{"compound": "cubic carbon disulfide", "space_group": "Pa-3, No. 205", "system": "ε_biax = -1.6% in the (001) plane", "method": "rev-vdW-DF2", "computed direct gap Eg,dir [eV]": 3.058}